Calculated properties

formula, space group, case, theory, average nearest-neighbor distance around Ge (CN = 10) [Å]
orthorhombic ordered Ru₂Si₀.₅Ge₀.₅, No. 26, superlattice with 1/1 periodicity, r2SCAN, 2.617